crystal; space group; observed; functional; result
lithium calcium zirconium nitride (Li2CaZr2N4); R-3m, #166; -; r²SCAN; E_form -1.52 eV/atom
antifluorite magnesium germanide; -; density 3.09 g/cm³ (cubic); r²SCAN; "ρ 3.12 g/cm^3; E_hull (compound itself excluded from the hull) -101 meV per atom; energy of cohesion 2.79 eV/atom"